{"compound": "GaRu5Ta2B2", "space_group": "P4/mbm, tetragonal", "method": "r²SCAN", "nearest neighbours (Ru–B) [Å]": 2.16, "nearest neighbours (Ru–Ga) [Å]": 2.57, "nearest neighbours (Ta–B) [Å]": 2.59}
{"compound": "Ir5ZrY4", "space_group": "P4/mmm, tetragonal", "method": "r²SCAN", "absorption of a small sphere in water (400 to 700 nm) [μm²/μm³]": 21, "absorption of a small sphere in water (700 to 1350 nm) [μm²/μm³]": 5.0}
{"compound": "Yb2KRbP2", "space_group": "P4mm, tetragonal", "method": "r2SCAN+rVV10", "energy of formation [eV per atom]": -0.96}
{"compound": "Ta2Ba4O9", "space_group": "P6_3/m, hexagonal", "method": "r²SCAN", "bulk modulus [GPa]": 83}
{"compound": "ZnRu4Y5", "space_group": "P4/mmm, tetragonal", "method": "r²SCAN", "states at the Fermi level per eV per atom of its element (Y 4d)": 0.51, "states at the Fermi level per eV per atom of its element (Ru 4d)": 0.58, "states at the Fermi level per eV per atom of its element (Zn 3d)": 0.014}
{"compound": "BiY6P3Se2", "space_group": "C2/m, monoclinic", "method": "r²SCAN", "elastic constant (C46) [GPa]": -7.4}
{"compound": "CuBaSb", "space_group": "P-6m2, hexagonal", "method": "r2SCAN+rVV10", "nearest neighbours (Cu–Sb) [Å]": 2.62, "nearest neighbours (Ba–Cu) [Å]": 3.56}
{"compound": "MnP2S8", "space_group": "P-1, triclinic", "method": "r2SCAN+rVV10", "bulk over shear modulus": 1.46, "longitudinal sound speed [km/s]": 4.13, "transverse sound speed [km/s]": 2.47, "mean sound speed [km/s]": 2.73, "Debye temperature [K]": 290, "minimum lattice thermal conductivity [W/(m K)]": 0.64}